Simulation summary

The (10-10) surface of Ca2LaGa6 (space group P6/mmm) (6.4 Å film) was studied in DFT (PBEsol), where its DOS near EF (about ±0.2 eV) equals 0.913 states/eV per atom. Within WC, the (11-20) surface of Au3AgZn4 (space group R-3m) (6.6 Å film) is found to have a DOS near EF (about ±0.2 eV) of 0.285 states/eV per atom. The (100) face of manganese monoboride (MnB) (space group #63) (5.8 Å thick film) was studied in DFT (PBEsol), where its DOS near EF (about ±0.2 eV) equals 0.685 states/eV per atom, its spin polarization ratio near the Fermi energy equals 0.27 % and its highest spin magnetic moment among all atomic sites equals 2.567 μ_B. Within DFT (PBEsol), a (110)-cut slab of RhFe2Zr3 (~9 Å thick ({110} of the parent cubic lattice), outermost Fe replaced by Ru) is found to have a DOS near EF (about ±0.2 eV) of 0.648 states/eV per atom. Within MVS, a (111)-cut slab of Sn3Yb (~11 Å thick, outermost Sn replaced by In) is found to have a DOS near EF (about ±0.2 eV) of 0.549 states/eV per atom. Within HSE06 hybrid DFT, a (100)-cut slab of NiCaCN (thickness t ≈ 9 Å (ordered-cell indices)) is found to have a DOS near EF (about ±0.2 eV) of 0.307 states/eV per atom. The (10-10) surface of Ti6Bi2P (space group P-62m) (6.3 Å film) was studied in r²SCAN+D3(BJ), where its DOS near EF (about ±0.2 eV) equals 1.137 states/eV per atom. Within r2SCAN meta-GGA, Sn2Pd3Au2(001) surface (space group #12) (19.6 Å thick film) is found to have a DOS near EF (about ±0.2 eV) of 0.377 states/eV per atom. A (101)-cut slab of Ga2CuTe4 (thickness t ≈ 10 Å (ordered-cell indices)) was studied in AM05, where its DOS near EF (about ±0.2 eV) equals 0.552 states/eV per atom. The (100) surface of CoNi3Al3 (space group Imm2) (5.3 Å film) was studied in DFT (PBEsol), where its DOS near EF (about ±0.2 eV) equals 0.888 states/eV per atom, its spin polarization ratio near the Fermi energy equals -37.76 % and its highest spin magnetic moment among all atomic sites equals 1.319 μ_B. Within DFT (PBEsol), the (001) surface of LaIr4B4 (space group P42/n) (7.9 Å film) is found to have a DOS near EF (about ±0.2 eV) of 0.426 states/eV per atom. Within r²SCAN+SOC, In3Cu (space group #11) is found to have a DOS near EF (about ±0.2 eV) of 0.354 states/eV per atom. Within r2SCAN meta-GGA, the (010) surface of Ag5Cu (space group Amm2) (4.2 Å film) is found to have a DOS near EF (about ±0.2 eV) of 0.266 states/eV per atom. GaCuMn(10-10) surface (space group #189) (14.1 Å thick film) was studied in DFT (PBEsol), where its DOS near EF (about ±0.2 eV) equals 0.606 states/eV per atom, its spin polarization ratio near the Fermi energy equals -41.96 % and its highest spin magnetic moment among all atomic sites equals 3.461 μ_B. ZnRh2Ge(110) surface (space group #123) (8.5 Å thick film) was studied in HSE06 hybrid DFT (remark: doubtful), where its DOS near EF (about ±0.2 eV) equals 0.311 states/eV per atom. CuRu6Ta5(001) surface (space group #71) (6.6 Å thick film) was studied in rev-vdW-DF2, where its DOS near EF (about ±0.2 eV) equals 0.918 states/eV per atom.